First-principles data

| crystal | case | method | Hf–N(leaving group) Wiberg bond index | IAO atomic charge at the Hf centre [e] | IAO atomic charge on the departing N atom [e] | Hf-F Wiberg bond order (forming bond) |
|---|---|---|---|---|---|---|
| oxidised Hf nitride surface cluster HfF3-NHHf(OH)3, first transition state of aqueous Hf-N bond cleavage by HF | 3 further explicit waters, etchant at 1 mol/L, a path on which the metal first binds the new group; at this point: Hf-F forms | ωB97M-V/SMD//B3LYP-D4 | 0.45 | 1.88 | -0.98 | 0.07 |